Calculated properties

## palladium lead germanide Pd2Pb2Ge in No. 36
r²SCAN results
volume: 21.6 Å³/atom

## Cs4ICl3 in No. 229
an optimally tuned hybrid (PBE-based, with a spin-orbit correction) results
computed energy difference ΔEg between the smallest direct and fundamental band gaps using the optimally tuned (OT) hybrid: 0.00 eV